First-principles data

r2SCAN+D3(BJ) gives PtSnS₂Se₂ in #164 ((0001) biaxial strain, ε = +1%) a strain energy Es of 2.212 meV atom⁻¹ and an average of the two in-plane principal stresses (tension taken as positive) of 1.561 GPa.
DFT (LDA) gives B2PSb in P-4m2 (+1.12% shear strain between [110] and [001]) a strain energy Es of 0.735 meV atom⁻¹ and a shear component of the stress tensor of 1.494 GPa.
DFT (LDA) gives SiP in P-3m1 (+2% biaxial strain in the (0001) plane) a strain energy Es of 8.049 meV atom⁻¹ and an average of the two in-plane principal stresses (tension taken as positive) of 3.136 GPa.
PET-OMAD-S (machine-learned potential) predicts that Zn₂MgSeTe₂ in #156 (uniaxial [0001] strain of +1.2%) has a strain energy Es of 0.888 meV atom⁻¹ and a longitudinal stress in uniaxial tension (+) or compression (−) of 0.870 GPa.
r2SCAN+D3(BJ) predicts that PtSnS₃Se in #8 (+3% [001] uniaxial strain, lateral dimensions fixed) has a strain energy Es of 9.175 meV atom⁻¹ and a longitudinal stress in uniaxial tension (+) or compression (−) of 4.339 GPa.
rVV10 gives HfSSe in #156 ((0001) biaxial strain, ε = -0.8%) a strain energy Es of 1.433 meV atom⁻¹ and an average of the two in-plane principal stresses (tension taken as positive) of -1.200 GPa.
DFT (LDA) predicts that NaRb2TlF6 in R-3 (-2.25% biaxial strain in the (0001) plane) has a strain energy Es of 3.470 meV atom⁻¹ and an average of the two in-plane principal stresses (tension taken as positive) of -1.572 GPa.
MS2 gives Al₂BAs₃ in #156 (+1% [0001] uniaxial strain, lateral dimensions fixed) a strain energy Es of 1.242 meV atom⁻¹ and a longitudinal stress in uniaxial tension (+) or compression (−) of 2.038 GPa.
MACE-MPA-0 (machine-learned potential) predicts that tetragonal zircon VBiO₄ (+1.6% equibiaxial strain in (001), other strain components zero) has a strain energy Es of 4.623 meV atom⁻¹ and an average of the two in-plane principal stresses (tension taken as positive) of 2.924 GPa.
MACE-MPA-0+D3(BJ) (machine-learned potential) predicts that AgNCO in #63 ((100) biaxial strain, ε = +1%) (remark: doubtful: it relaxed to a cell whose proportions differ from the given one's by over 8%) has a strain energy Es of 0.679 meV atom⁻¹ and an average of the two in-plane principal stresses (tension taken as positive) of 0.709 GPa.
DFT (r2SCAN) predicts that the strontium bismuth oxide Sr₂Bi₂O₇ in #74 ((010) biaxial strain, ε = -0.5%) has a strain energy Es of 0.472 meV atom⁻¹ and an average of the two in-plane principal stresses (tension taken as positive) of -1.000 GPa.
MACE-MPA-0+D3(BJ) (machine-learned potential) gives ordered Mg₀.₅Zn₀.₅O in #12 (uniaxial [010] strain of -3%) a strain energy Es of 6.971 meV atom⁻¹ and a longitudinal stress in uniaxial tension (+) or compression (−) of -7.798 GPa.